Relaxed structures from a DFT study of BF3 adsorbed on hydroxylated β-Ga2O3(010), with 5.8 terminal OH and 5.8 bridging OH per nm²

They can include metastable forms and reference structures, such as a clean host or a free molecule. Learned potentials proposed many of the starting structures, and made any amorphous part.

A slab (BF3Ga48H32O88), relaxed in r2SCAN+rVV10 with the first 64 atoms held:
172
Lattice="11.595 0 0 -2.9132 11.8541 0 0 0 29" pbc="T T F"
H 0.086 2.013 5
H 5.877 2.017 5.003
H 3.481 5.823 5.08
H 9.279 5.826 5.08
H 0.776 6.104 5.14
H 6.575 6.106 5.142
H 3.143 9.469 5.338
H 8.938 9.467 5.337
O 2.661 6.245 5.365
O 8.458 6.245 5.366
O -0.102 5.953 5.536
O 5.697 5.956 5.538
O 2.764 10.25 5.752
O 8.56 10.249 5.751
O -0.211 1.915 5.909
O 5.583 1.913 5.912
H -0.789 7.461 6.334
H 5.008 7.463 6.335
H 4.661 0.448 6.402
H 10.461 0.448 6.402
H -1.98 11.414 6.382
H 3.818 11.414 6.382
H 4.384 3.201 6.571
H 10.173 3.206 6.567
Ga 0.117 4.928 7.009
Ga 5.914 4.929 7.009
Ga 2.827 6.977 6.999
Ga 8.624 6.977 7
O 1.466 0.061 7.066
O 7.263 0.061 7.067
O -1.32 7.886 7.054
O 4.476 7.888 7.054
O 1.3 11.826 7.138
O 7.098 11.827 7.137
O 1.547 3.789 7.156
O 7.344 3.789 7.156
O 4.306 3.982 7.152
O 10.102 3.982 7.155
O 1.374 8.075 7.207
O 7.172 8.075 7.207
Ga 1.709 9.922 7.244
Ga 7.506 9.922 7.244
Ga 1.116 1.959 7.26
Ga 6.912 1.959 7.261
Ga 2.921 4.041 8.534
Ga 8.717 4.042 8.535
Ga 4.236 1.048 8.644
Ga 10.034 1.049 8.644
O 2.686 2.036 8.598
O 8.483 2.036 8.598
O 0.06 5.902 8.586
O 5.857 5.903 8.587
O 2.857 5.961 8.554
O 8.654 5.961 8.554
Ga -0.029 7.827 8.558
Ga 5.768 7.827 8.558
O 0.17 9.835 8.603
O 5.967 9.835 8.604
Ga -1.381 10.825 8.586
Ga 4.416 10.825 8.587
O 2.834 9.941 8.747
O 8.632 9.941 8.747
O 0.025 1.931 8.768
O 5.823 1.93 8.769
O 4.144 3.966 10.044
O -1.296 7.872 10.045
O 4.51 7.88 10.047
O 7.344 3.847 10.131
O 1.533 3.854 10.134
O 9.946 3.99 10.057
Ga 5.758 4.823 10.053
Ga -0.039 4.851 10.082
Ga 2.904 7.005 10.073
Ga 8.689 6.992 10.084
O 1.331 8.012 10.137
O 7.127 8.006 10.136
O 10.077 0.043 10.187
O 4.273 0.053 10.189
Ga 1.319 1.872 10.221
Ga 7.135 1.87 10.22
Ga 1.547 9.995 10.204
Ga 7.349 9.985 10.21
O -1.401 11.817 10.154
O 4.399 11.815 10.155
Ga 2.963 4.045 11.555
Ga 8.783 4.044 11.576
O 0.053 5.912 11.592
O 5.839 5.876 11.553
O 2.825 5.961 11.591
O 8.626 5.967 11.617
Ga -0.123 7.823 11.556
Ga 5.68 7.798 11.582
O 0.095 9.796 11.636
O 5.899 9.795 11.642
Ga 10.148 1.046 11.742
Ga 4.348 1.097 11.716
O 0.157 1.926 11.743
O 5.976 1.93 11.739
O 2.753 2.065 11.653
O 8.582 2.055 11.658
O 2.718 9.939 11.728
O 8.517 9.927 11.736
Ga -1.475 10.812 11.703
Ga 4.335 10.806 11.704
O 4.254 3.96 12.989
O 10.068 4.049 13.035
Ga 5.855 4.825 13.041
O 4.42 7.858 13.044
Ga 0.06 4.93 13.134
Ga 2.86 6.949 13.143
O -1.384 7.833 13.074
O 7.048 7.923 13.139
O 4.275 0.064 13.231
O 1.599 3.924 13.191
O 7.429 3.878 13.165
Ga 8.609 6.96 13.172
O 1.294 7.94 13.159
Ga 7.232 9.934 13.216
Ga 1.487 10.001 13.205
O 10.071 0.009 13.261
Ga 1.384 1.912 13.258
Ga 7.219 1.873 13.259
O -1.448 11.837 13.256
O 4.37 11.809 13.258
Ga 3.185 3.993 14.521
Ga 8.97 3.974 14.543
O 5.794 5.889 14.527
Ga -0.15 7.883 14.474
O 0.069 9.739 14.493
O 5.83 1.962 14.649
O 8.59 2.134 14.63
O 2.754 2.153 14.631
Ga 5.567 7.807 14.593
O 5.864 9.67 14.596
O 0.014 1.947 14.652
O 2.812 5.88 14.678
O 8.644 5.906 14.712
O 0.017 5.996 14.686
O 8.575 9.796 14.666
O 2.742 9.919 14.739
Ga 4.208 1.047 14.804
Ga 10.01 0.986 14.845
Ga -1.421 10.779 14.754
Ga 4.42 10.773 14.804
H -0.053 2.725 15.237
H 5.809 2.721 15.259
H 5.432 5.379 15.29
H 3.364 6.406 15.35
H -0.488 5.458 15.359
H 8.048 10.093 15.438
H 2.211 10.376 15.441
O 4.495 3.999 15.869
O 10.336 4.03 15.857
B 8.104 6.2 16.025
F 7.307 7.37 16.018
O 4.357 7.485 15.976
O 1.48 11.833 16.249
O 7.387 11.808 16.296
O -0.632 8.087 16.392
H 3.969 8.261 16.389
O 4.611 11.535 16.42
F 7.446 5.059 16.486
O -1.252 11.137 16.523
H -0.804 9.015 16.647
H 0.61 11.637 16.637
H 6.737 0.165 16.697
H -1.365 7.507 16.725
H 6.523 11.626 16.706
H 4.221 4.135 16.779
H 10.017 4.113 16.76
H -2.069 11.52 16.873
F 9.152 6.455 16.972

A slab (BF3Ga48H32O88), relaxed in r2SCAN+rVV10 with the first 64 atoms held:
172
Lattice="11.595 0 0 -2.9132 11.8541 0 0 0 29" pbc="T T F"
H 0.086 2.013 5
H 5.877 2.017 5.003
H 3.481 5.823 5.08
H 9.279 5.826 5.08
H 0.776 6.104 5.14
H 6.575 6.106 5.142
H 3.143 9.469 5.338
H 8.938 9.467 5.337
O 2.661 6.245 5.365
O 8.458 6.245 5.366
O -0.102 5.953 5.536
O 5.697 5.956 5.538
O 2.764 10.25 5.752
O 8.56 10.249 5.751
O -0.211 1.915 5.909
O 5.583 1.913 5.912
H -0.789 7.461 6.334
H 5.008 7.463 6.335
H 4.661 0.448 6.402
H 10.461 0.448 6.402
H -1.98 11.414 6.382
H 3.818 11.414 6.382
H 4.384 3.201 6.571
H 10.173 3.206 6.567
Ga 0.117 4.928 7.009
Ga 5.914 4.929 7.009
Ga 2.827 6.977 6.999
Ga 8.624 6.977 7
O 1.466 0.061 7.066
O 7.263 0.061 7.067
O -1.32 7.886 7.054
O 4.476 7.888 7.054
O 1.3 11.826 7.138
O 7.098 11.827 7.137
O 1.547 3.789 7.156
O 7.344 3.789 7.156
O 4.306 3.982 7.152
O 10.102 3.982 7.155
O 1.374 8.075 7.207
O 7.172 8.075 7.207
Ga 1.709 9.922 7.244
Ga 7.506 9.922 7.244
Ga 1.116 1.959 7.26
Ga 6.912 1.959 7.261
Ga 2.921 4.041 8.534
Ga 8.717 4.042 8.535
Ga 4.236 1.048 8.644
Ga 10.034 1.049 8.644
O 2.686 2.036 8.598
O 8.483 2.036 8.598
O 0.06 5.902 8.586
O 5.857 5.903 8.587
O 2.857 5.961 8.554
O 8.654 5.961 8.554
Ga -0.029 7.827 8.558
Ga 5.768 7.827 8.558
O 0.17 9.835 8.603
O 5.967 9.835 8.604
Ga -1.381 10.825 8.586
Ga 4.416 10.825 8.587
O 2.834 9.941 8.747
O 8.632 9.941 8.747
O 0.025 1.931 8.768
O 5.823 1.93 8.769
O -1.285 7.899 10.034
O 1.543 3.85 10.13
O 7.338 3.855 10.13
O 4.158 3.989 10.053
O 9.944 3.98 10.055
Ga -0.038 4.838 10.072
Ga 5.77 4.857 10.094
Ga 2.902 6.999 10.072
Ga 8.704 7.021 10.052
O 4.511 7.869 10.05
O 1.337 8.011 10.14
O 7.126 8.013 10.136
O 4.274 0.049 10.192
O 10.068 0.048 10.186
Ga 1.333 1.867 10.21
Ga 7.12 1.876 10.217
Ga 1.555 9.993 10.214
Ga 7.339 9.992 10.211
O -1.4 11.811 10.156
O 4.391 11.818 10.155
O 2.777 2.063 11.641
O 8.559 2.064 11.646
Ga 2.989 4.037 11.556
Ga 8.771 4.065 11.574
O 0.037 5.907 11.572
O 2.811 5.95 11.588
O 5.841 5.889 11.622
O 8.625 5.987 11.565
Ga -0.107 7.824 11.557
Ga 5.683 7.81 11.575
O 0.113 9.805 11.648
O 5.886 9.798 11.649
Ga 4.344 1.052 11.741
Ga 10.136 1.073 11.723
O 0.162 1.925 11.724
O 5.949 1.935 11.743
O 2.711 9.941 11.741
O 8.503 9.933 11.738
Ga -1.473 10.789 11.7
Ga 4.322 10.812 11.711
O 10.044 3.993 13.029
O 4.412 7.795 13.042
O -1.384 7.905 12.998
O 7.425 3.938 13.144
O 4.259 4.03 13.068
Ga 0.012 4.902 13.097
Ga 2.813 6.932 13.134
Ga 8.622 7.022 13.077
O 10.073 0.049 13.247
Ga 1.375 1.867 13.227
Ga 7.219 1.911 13.219
O 1.582 3.92 13.158
Ga 5.86 4.897 13.176
O 1.274 7.939 13.183
O 7.048 7.971 13.158
Ga 7.254 9.981 13.235
O -1.429 11.809 13.24
O 4.375 11.836 13.25
O 4.312 0.025 13.288
Ga 1.466 9.947 13.251
O 2.786 2.127 14.503
Ga 3.041 3.977 14.478
Ga -0.298 7.862 14.534
Ga 5.532 7.873 14.539
O 0.023 1.971 14.649
O 5.852 2.091 14.646
O 8.555 2.168 14.616
Ga 8.908 4.035 14.569
O 0.118 5.963 14.615
O 8.75 5.959 14.567
O 0.072 9.707 14.597
O 5.877 9.722 14.606
O 2.885 5.864 14.686
O 5.882 5.938 14.726
O 2.83 9.879 14.657
O 8.565 9.91 14.736
Ga 4.266 1.071 14.8
Ga 9.994 1.057 14.808
Ga -1.376 10.813 14.807
Ga 4.428 10.834 14.812
H -0.082 2.782 15.185
H 2.903 9.099 15.237
H -0.372 5.482 15.328
H 9.187 6.474 15.308
H 6.385 1.959 15.448
H 3.394 6.403 15.357
H 8.023 10.292 15.464
O 10.311 4.051 15.843
O 4.174 7.813 15.858
F 7.251 4.481 16.034
B 6.426 5.651 16.039
O -1.344 7.536 16.023
O 10.192 0.018 16.272
O 4.402 11.8 16.334
O 3.552 3.764 16.385
H -1.755 8.301 16.434
O -1.207 11.598 16.416
F 7.074 6.788 16.506
O 4.332 0.755 16.571
H 3.723 2.835 16.643
H 0.89 0.191 16.672
H 4.288 4.34 16.719
H 3.517 11.808 16.728
H 6.427 11.767 16.721
H 3.486 0.335 16.82
H 10.034 4.076 16.763
H 4.491 7.74 16.763
F 5.39 5.366 16.983

A slab (BF3Ga48H32O88), relaxed in r2SCAN+rVV10 with the first 64 atoms held:
172
Lattice="11.595 0 0 -2.9132 11.8541 0 0 0 29" pbc="T T F"
H 0.086 2.013 5
H 5.877 2.017 5.003
H 3.481 5.823 5.08
H 9.279 5.826 5.08
H 0.776 6.104 5.14
H 6.575 6.106 5.142
H 3.143 9.469 5.338
H 8.938 9.467 5.337
O 2.661 6.245 5.365
O 8.458 6.245 5.366
O -0.102 5.953 5.536
O 5.697 5.956 5.538
O 2.764 10.25 5.752
O 8.56 10.249 5.751
O -0.211 1.915 5.909
O 5.583 1.913 5.912
H -0.789 7.461 6.334
H 5.008 7.463 6.335
H 4.661 0.448 6.402
H 10.461 0.448 6.402
H -1.98 11.414 6.382
H 3.818 11.414 6.382
H 4.384 3.201 6.571
H 10.173 3.206 6.567
Ga 0.117 4.928 7.009
Ga 5.914 4.929 7.009
Ga 2.827 6.977 6.999
Ga 8.624 6.977 7
O 1.466 0.061 7.066
O 7.263 0.061 7.067
O -1.32 7.886 7.054
O 4.476 7.888 7.054
O 1.3 11.826 7.138
O 7.098 11.827 7.137
O 1.547 3.789 7.156
O 7.344 3.789 7.156
O 4.306 3.982 7.152
O 10.102 3.982 7.155
O 1.374 8.075 7.207
O 7.172 8.075 7.207
Ga 1.709 9.922 7.244
Ga 7.506 9.922 7.244
Ga 1.116 1.959 7.26
Ga 6.912 1.959 7.261
Ga 2.921 4.041 8.534
Ga 8.717 4.042 8.535
Ga 4.236 1.048 8.644
Ga 10.034 1.049 8.644
O 2.686 2.036 8.598
O 8.483 2.036 8.598
O 0.06 5.902 8.586
O 5.857 5.903 8.587
O 2.857 5.961 8.554
O 8.654 5.961 8.554
Ga -0.029 7.827 8.558
Ga 5.768 7.827 8.558
O 0.17 9.835 8.603
O 5.967 9.835 8.604
Ga -1.381 10.825 8.586
Ga 4.416 10.825 8.587
O 2.834 9.941 8.747
O 8.632 9.941 8.747
O 0.025 1.931 8.768
O 5.823 1.93 8.769
O -1.289 7.886 10.04
O 4.511 7.877 10.045
O 1.544 3.849 10.132
O 7.336 3.853 10.131
O 4.151 3.983 10.059
O 9.944 3.984 10.052
Ga -0.033 4.836 10.07
Ga 5.761 4.85 10.082
Ga 2.902 7.002 10.069
Ga 8.701 7.011 10.062
O 1.333 8.01 10.133
O 7.129 8.012 10.141
O 4.28 0.046 10.188
O 10.07 0.051 10.19
Ga 1.33 1.872 10.217
Ga 7.121 1.874 10.217
Ga 1.549 9.99 10.212
Ga 7.345 9.994 10.217
O -1.401 11.814 10.155
O 4.391 11.819 10.153
O 2.78 2.06 11.644
Ga 2.99 4.044 11.58
Ga 8.767 4.057 11.561
O 0.044 5.898 11.573
O 5.832 5.89 11.6
O 2.816 5.962 11.586
O 8.602 5.973 11.581
Ga -0.113 7.814 11.562
Ga 5.684 7.814 11.57
O 0.097 9.798 11.642
O 5.895 9.802 11.646
Ga 4.351 1.055 11.735
Ga 10.149 1.069 11.732
O 0.174 1.923 11.744
O 5.954 1.949 11.745
O 8.57 2.068 11.653
O 2.711 9.925 11.741
O 8.502 9.941 11.75
Ga -1.476 10.799 11.703
Ga 4.321 10.8 11.697
O 10.06 4.035 13.011
O -1.41 7.842 13.011
O 4.399 7.846 13.019
O 4.24 4.023 13.087
Ga 0.064 4.893 13.099
Ga 5.833 4.869 13.131
Ga 2.802 6.977 13.115
Ga 8.594 6.985 13.106
O 1.24 7.947 13.148
Ga 1.439 1.864 13.236
Ga 7.216 1.899 13.225
O 1.614 3.909 13.155
O 7.424 3.925 13.171
O 7.049 7.978 13.174
Ga 1.445 9.957 13.233
Ga 7.247 9.984 13.249
O -1.417 11.806 13.248
O 4.381 11.828 13.228
O 4.298 0.029 13.258
O 10.082 0.057 13.265
O 2.839 2.133 14.549
Ga 8.989 3.992 14.525
Ga -0.309 7.844 14.533
Ga 5.481 7.87 14.538
O 0.068 1.972 14.642
O 8.582 2.158 14.611
Ga 3.031 4.018 14.556
O 2.909 5.942 14.644
O 0.096 5.957 14.616
O 0.043 9.68 14.588
O 5.829 9.716 14.599
O 5.894 2.011 14.697
O 5.947 5.941 14.664
O 8.557 5.931 14.688
O 2.753 9.876 14.739
Ga 4.27 1.052 14.824
Ga 10.037 1.065 14.831
O 8.539 9.933 14.765
Ga -1.386 10.814 14.817
Ga 4.382 10.826 14.786
H 6.896 5.906 14.93
H 3.41 6.458 15.347
H 0.265 2.589 15.364
H -0.317 5.459 15.364
H 9.136 6.457 15.35
H 2.209 10.312 15.443
H 6.441 1.776 15.467
H 8.008 10.367 15.48
O 10.219 4.095 15.908
O -1.451 7.506 15.967
O 4.454 7.514 16.036
F 1.669 3.963 16.199
O 10.209 0.007 16.28
O 3.976 3.989 16.288
O 1.594 11.83 16.259
O 4.433 11.792 16.313
H -1.843 8.281 16.38
H 4.028 8.275 16.442
O -1.129 11.542 16.433
H 4.484 4.79 16.478
H 0.723 11.721 16.688
H 6.431 11.748 16.704
H 3.561 11.781 16.739
H 1.068 0.247 16.752
H 9.894 4.197 16.806
B 2.764 3.855 17.198
F 2.719 2.621 17.752
F 2.699 4.9 18.059
